Calculated properties

## tetragonal DyCo2B2 (No. 139)
r²SCAN results
rms displacement at 298 K (Dy, c): 0.065 Å
rms displacement at 298 K (Dy, perpendicular to c): 0.066 Å
rms displacement at 298 K (Co, c): 0.064 Å
rms displacement at 298 K (Co, perpendicular to c): 0.050 Å
rms displacement at 298 K (B, c): 0.085 Å
rms displacement at 298 K (B, perpendicular to c): 0.065 Å